{"formula": "Ca3 Co2 Ga9", "sg": "Immm", "xc": "DFT (r2SCAN)", "avg. Bader vol. (Ca) [Å^3]": 13.3, "avg. Bader vol. (Co) [Å^3]": 15.6, "avg. Bader vol. (Ga) [Å^3]": 19.7}
{"formula": "Ce6 S12 U1", "sg": "R-3", "xc": "r2SCAN+rVV10", "avg. Bader vol. (Ce) [Å^3]": 20.0, "avg. Bader vol. (U) [Å^3]": 18.6, "avg. Bader vol. (S) [Å^3]": 29.9}
{"formula": "Cs2TlRuCl6", "sg": "Fm-3m", "xc": "r2SCAN+rVV10", "avg. Bader vol. (Cs) [Å^3]": 39.2, "avg. Bader vol. (Tl) [Å^3]": 27.0, "avg. Bader vol. (Ru) [Å^3]": 13.4, "avg. Bader vol. (Cl) [Å^3]": 30.4}
{"formula": "C10H12CoNO7P", "sg": "P-1", "xc": "r2SCAN+rVV10", "avg. Bader vol. (N) [Å^3]": 10.4, "avg. Bader vol. (H) [Å^3]": 4.7, "avg. Bader vol. (Co) [Å^3]": 9.2, "avg. Bader vol. (C) [Å^3]": 9.3, "avg. Bader vol. (P) [Å^3]": 3.4, "avg. Bader vol. (O) [Å^3]": 15.4}
{"formula": "Pa2 Se6 Zr1", "sg": "C2/m", "xc": "r2SCAN+rVV10", "avg. Bader vol. (Pa) [Å^3]": 21.2, "avg. Bader vol. (Zr) [Å^3]": 13.9, "avg. Bader vol. (Se) [Å^3]": 35.3}
{"formula": "PuSnBr5", "sg": "P-1", "xc": "r2SCAN+rVV10", "avg. Bader vol. (Pu) [Å^3]": 21.2, "avg. Bader vol. (Sn) [Å^3]": 24.4, "avg. Bader vol. (Br) [Å^3]": 35.9}